{"formula": "pristine Al(111)", "case": "O atom (in O3Ru; bonded to Ru, and to 2 Al of the surface; one of 2 alike) of reacted RuO4 (split into O3Ru (on Al) and O (on Al)), surface coverage 0.91 nm⁻²", "xc": "RPBE ΔSCF on r2SCAN+rVV10 geometries", "remark": "not checked against measurements; other products may be lower", "O 1s binding energy shift relative to O bonded to Ru in gas-phase RuO4 (work function of the adsorbate-free surface added) [eV]": -4.48}
{"formula": "Ta(NMe2)5 adsorbed on GaN(0001), with OH on three in four of the top Ga atoms and H2O on the rest", "case": "0.95 intact molecules per nm²", "xc": "HSE06-D3//r2SCAN+rVV10", "remark": "not checked against measurements; the slab has an unscreened polarization field; the surface is metastable, as it has a lower form", "Ead (negative values indicate attraction to the surface) [eV]": -0.83}
{"formula": "ZrCp(NMe2)3 adsorbed on bare bixbyite Y2O3(111)", "case": "0.52 intact molecules per nm²", "xc": "HSE06-D3//r2SCAN+rVV10", "remark": "not checked against measurements", "Ead (negative values indicate attraction to the surface) [eV]": -3.23}
{"formula": "Si3H8 adsorbed on Si-terminated TaSi2(10-12) precovered with 7.9 CH3O per nm²", "case": "1.53 nm² cell", "xc": "rev-vdW-DF2", "remark": "this method missed its lab check on clean surfaces; the surface itself rearranges; the layer rearranges into a lower form than its reference; an adsorbed state may be short-lived; it may split as it lands; the layer has a lower arrangement that the search missed; the search may have missed a lower arrangement of the layer; may include a further rebuilding of the surface; the clean surface was searched harder than the layer; it binds differently on the clean surface", "adsorption energy penalty vs. the clean surface (positive = weaker binding) [eV]": 0.77}